First-principles data

rock salt Al0.67Sc0.33N with C on 4.17% of the anion sites and O on 4.17% of the anion sites, zero pressure, one Al32Sc16C2N44O2 SQS / r2SCAN (remark: the same calculation in r2SCAN+rVV10 missed its lab check) / ΔE relative to wurtzite 161.9 meV per formula unit
layered hexagonal AlN (flatness imposed) with an As content of 4.17% on the anion sublattice, fully relaxed Al48N46As2 supercell / r2SCAN+rVV10 (remark: not checked against measurements) / ΔE relative to wurtzite 290.0 meV per formula unit
Mg-Ge co-doped h-BN-like AlN (12.5% Mg, 12.5% Ge of cation sites), constrained to be planar, zero pressure, one Al36Mg6Ge6N48 SQS / LDA (remark: not checked against measurements) / ΔE relative to wurtzite 197.9 meV per formula unit
Ga-La co-doped h-BN-like AlN (12.5% Ga, 12.5% La of cation sites), constrained to be planar, zero pressure, one Al36Ga6La6N48 SQS / r2SCAN (remark: not checked against measurements) / ΔE relative to wurtzite 314.8 meV per formula unit
zinc blende ZnO with Ti on 4.17% of the cation sites and compensating vacancies on 4.17% of the cation sites, stress-free, one quasi-random Zn44Ti2O48 cell / r2SCAN (remark: not checked against measurements) / ΔE relative to wurtzite 20.0 meV per formula unit
Li-Ta co-doped h-BN-like AlN (4.17% Li, 4.17% Ta of cation sites), constrained to be planar, zero pressure, one Al44Li2Ta2N48 SQS / r2SCAN (remark: not checked against measurements) / ΔE relative to wurtzite 163.7 meV per formula unit
layered hexagonal GaN (flatness imposed) with an As content of 4.17% on the anion sublattice, fully relaxed Ga48N46As2 supercell / LDA (remark: not checked against measurements) / ΔE relative to wurtzite 510.6 meV per formula unit
Sr/Si co-doped rocksalt AlN with 8.33% Sr and 8.33% Si on the cation sites, zero pressure, one Al40Sr4Si4N48 SQS / LDA (remark: the same calculation in r2SCAN+rVV10 missed its lab check) / ΔE relative to wurtzite 347.6 meV per formula unit
In-Lu co-doped h-BN-like AlN (8.33% In, 8.33% Lu of cation sites), constrained to be planar, zero pressure, one Al40In4Lu4N48 SQS / PBEsol (remark: not checked against measurements) / ΔE relative to wurtzite 216.3 meV per formula unit
zinc blende AlN with Mg on 12.5% of the cation sites and compensating vacancies on 4.17% of the N sites, stress-free, one quasi-random Al42Mg6N46 cell / r2SCAN+rVV10 (remark: not checked against measurements) / ΔE relative to wurtzite 80.1 meV per formula unit
rock salt ZnO with Mn on 25% of the cation sites, stress-free, one quasi-random Zn36Mn12O48 cell / PBEsol (remark: the same calculation in r2SCAN+rVV10 missed its lab check; an electronic state is unsure; a structure has almost no gap, so the k-mesh may be too coarse) / ΔE relative to wurtzite 176.1 meV per formula unit
Li/V co-doped rocksalt AlN with 8.33% Li and 8.33% V on the cation sites, zero pressure, one Al40Li4V4N48 SQS / r2SCAN+rVV10 (remark: this method missed its lab check; a structure has almost no gap, so the k-mesh may be too coarse) / ΔE relative to wurtzite 103.9 meV per formula unit
vacancy-compensated Ga-doped ZnO in the layered hexagonal phase, kept flat, with 8.33% Ga and 4.17% vacancies per cation site, zero pressure, one Zn42Ga4O48 SQS / HSE06 on r2SCAN+rVV10 geometries (remark: not checked against measurements) / ΔE relative to wurtzite 105.3 meV per formula unit
zinc blende ZnO with Na on 4.17% of the cation sites and Ga on 4.17% of the cation sites, stress-free, one quasi-random Zn44Na2Ga2O48 cell / r2SCAN (remark: not checked against measurements) / ΔE relative to wurtzite 28.2 meV per formula unit
Li-B co-doped h-BN-like ZnO (8.33% Li, 8.33% B of cation sites), constrained to be planar, zero pressure, one Zn40Li4B4O48 SQS / LDA (remark: not checked against measurements) / ΔE relative to wurtzite 151.1 meV per formula unit
zinc blende GaN with Sr on 12.5% of the cation sites and Ge on 12.5% of the cation sites, stress-free, one quasi-random Ga36Sr6Ge6N48 cell / HSE06 on r2SCAN+rVV10 geometries (remark: not checked against measurements) / ΔE relative to wurtzite 9.7 meV per formula unit
layered hexagonal (held flat) GaN with Mg on 12.5% of the cation sites and W on 4.17% of the cation sites, stress-free, one quasi-random Ga40Mg6W2N48 cell / LDA (remark: not checked against measurements) / ΔE relative to wurtzite 324.2 meV per formula unit
zinc blende GaN with Zn on 12.5% of the cation sites and Ge on 12.5% of the cation sites, stress-free, one quasi-random Ga36Zn6Ge6N48 cell / HSE06 on r2SCAN+rVV10 geometries (remark: not checked against measurements) / ΔE relative to wurtzite -15.9 meV per formula unit
zinc blende Al0.75Sc0.25N with Mg on 2.08% of the cation sites and Hf on 2.08% of the cation sites, stress-free, one quasi-random Al34Sc12HfMgN48 cell / HSE06 on r2SCAN+rVV10 geometries (remark: not checked against measurements) / ΔE relative to wurtzite 114.3 meV per formula unit
vacancy-compensated Ga-doped Zn0.67Mg0.33O in the layered hexagonal phase, kept flat, with 4.17% Ga and 2.08% vacancies per cation site, zero pressure, one Zn29Mg16Ga2O48 SQS / PBEsol (remark: not checked against measurements) / ΔE relative to wurtzite 38.4 meV per formula unit
Na/In co-doped rocksalt ZnO with 8.33% Na and 8.33% In on the cation sites, zero pressure, one Zn40Na4In4O48 SQS / PBEsol (remark: the same calculation in r2SCAN+rVV10 missed its lab check) / ΔE relative to wurtzite 117.7 meV per formula unit
AlN:Si,C (rock salt, Si cation fraction 4.17%, C anion fraction 4.17%), zero pressure, one Al46Si2C2N46 SQS / PBEsol (remark: the same calculation in r2SCAN+rVV10 missed its lab check) / ΔE relative to wurtzite 255.4 meV per formula unit
Be-Ge co-doped h-BN-like GaN (8.33% Be, 8.33% Ge of cation sites), constrained to be planar, zero pressure, one Ga40Be4Ge4N48 SQS / r2SCAN (remark: not checked against measurements) / ΔE relative to wurtzite 456.7 meV per formula unit
zinc blende ZnO doped with 16.7% Co on the cation sites, zero pressure, one Zn40Co8O48 SQS / r2SCAN (remark: not checked against measurements; a structure has almost no gap, so the k-mesh may be too coarse; an electronic state is unsure) / ΔE relative to wurtzite 15.8 meV per formula unit